Simulation summary

- Cs2PbGeI6 in Fm-3m: DFT (PBEsol) hole effective mass (harmonic mean over directions) 0.072 m₀, arithmetic mean of the Voigt and Reuss shear moduli 9.35 GPa, Young's modulus E in the Hill approximation 24.16 GPa, elastic stiffness constant C11 46.59 GPa, elastic stiffness constant C12 5.76 GPa
- BiCuF6Rb2 in P4/mmm: PET-MAD-S 1.6 (machine-learned potential) softest optical mode frequency at q = 0 (negative if unstable) -40.10 1/cm
- Ba2KO9V3 in P-3m1: r2SCAN meta-GGA largest local magnetic moment (spin contribution) 0.330 μB
- Ru3TaTi2 in Cmmm, [001]–[100] shear strain: +1.5%: DFT (PBEsol) (remark: doubtful) density of states within about 0.4 eV of the Fermi energy 0.578 states/eV per atom
- Na2NbO6Ta in Pmm2: LAK computed electronic band gap 2.57 eV
- As2In3Sb in P3m1: DFT-LDA ΔH_f -0.15 eV/atom
- B33 CuZr: r2SCAN meta-GGA longest Cu–neighbour distance in the first coordination sphere 3.237 Å
- FeH6K2Li in P4/mmm: AM05 atomic volume 11.4 A^3/atom